{"compound": "Si(001)–HfO2 interface", "system": "O vacancy (charge 0; 3.2 Å into the amorphous HfO2 from the interface; nearest its centre are Hf at 2.1 Å, Hf at 2.1 Å and Hf at 2.3 Å) in a stack", "method": "PBEsol on HSE06 geometries", "remark": "atoms' shifts narrowly missed their lab check; one small model of the interface", "defect-induced ΔE_B(O 1s) (initial state, one atom 2.9 Å from the defect center, higher of 2 distinct values there) [eV]": 0.14, "defect-induced initial-state O 1s core-level shift for one atom 3.0 Å from the defect center [eV]": 0.07, "defect-induced initial-state O 1s core-level shift for one atom 3.1 Å from the defect center [eV]": 0.06, "defect-induced initial-state O 1s core-level shift for one atom 3.2 Å from the defect center [eV]": 0.06, "defect-induced initial-state O 1s core-level shift for one atom 3.4 Å from the defect center [eV]": 0.01, "defect-induced initial-state Hf 4f binding-energy shift averaged over 2 atoms 3.6 Å from the defect center [eV]": 0.06}
{"compound": "a-Al2O3 on a-InGaZn4O7", "system": "N on O's site with added H (charge +5; spin moment 1 μB; 6.7 Å into the amorphous InGaZn4O7 from the interface; nearest its centre are H at 1.0 Å, N at 1.0 Å and O at 1.6 Å) in a stack", "method": "PBEsol on HSE06 geometries", "remark": "atoms' shifts narrowly missed their lab check; one small model of the interface; includes a wider rearrangement of the stack; an unsure alignment; atoms move off their sites", "defect-induced initial-state O 1s core-level shift for one atom 2.9 Å from the defect center [eV]": 0.31, "defect-induced initial-state In 3d core-level shift for one atom 3.1 Å from the defect center [eV]": 0.78, "defect-induced initial-state Zn 2p core-level shift for one atom 3.2 Å from the defect center [eV]": 1.21, "defect-induced initial-state Zn 2p core-level shift for one atom 3.3 Å from the defect center [eV]": 0.90, "defect-induced initial-state Zn 2p core-level shift for one atom 3.4 Å from the defect center [eV]": 1.48, "defect-induced initial-state Zn 2p core-level shift for one atom 3.5 Å from the defect center [eV]": 0.67}
{"compound": "Si(001)–SiO2 interface", "system": "Si dangling bond (backed by three O) with added OH (charge 0; 2.6 Å into the amorphous SiO2 from the interface; nearest its centre are O at 0.5 Å, H at 1.0 Å and Si at 1.3 Å) in a stack", "method": "PBEsol on HSE06 geometries", "remark": "atoms' shifts narrowly missed their lab check; one small model of the interface", "defect-induced initial-state O 1s core-level shift for one atom 3.4 Å from the defect center [eV]": -0.11, "defect-induced initial-state O 1s core-level shift for one atom 3.5 Å from the defect center [eV]": 0.06, "defect-induced initial-state Si 2p core-level shift for one atom 3.5 Å from the defect center [eV]": 0.05, "defect-induced initial-state Si 2p core-level shift for one atom 3.6 Å from the defect center [eV]": 0.08, "defect-induced initial-state O 1s core-level shift for one atom 3.6 Å from the defect center [eV]": 0.05, "defect-induced initial-state O 1s core-level shift for one atom 3.7 Å from the defect center [eV]": -0.09}